r2SCAN+U predicts that rhombohedral FeAl₂CrO₆ (R3) has a formation energy from the elements of -2.7 eV per atom. DFT-r2SCAN predicts that TlSbSe2 (C2/m) has a formation energy from the elements of -0.4 eV per atom. DFT-r2SCAN gives rhombohedral CsLiZn₃Se₄ (R3m) a formation energy from the elements of -1.0 eV per atom. r2SCAN+rVV10 predicts that trigonal SrGa₃Te₄ (P-3m1) has a formation energy from the elements of -0.7 eV per atom. DFT-r2SCAN predicts that orthorhombic NaGeO(PO₄) (Pna2₁) has a formation energy from the elements of -2.2 eV per atom. r2SCAN+rVV10 predicts that trigonal La₃HfSb₅ (P-31m) has a formation energy from the elements of -0.9 eV per atom. DFT-r2SCAN gives NaCrSe2 (R-3m) a formation energy from the elements of -1.1 eV per atom. DFT-r2SCAN gives LaMnNiSi2 (I-4m2) a formation energy from the elements of -0.7 eV per atom.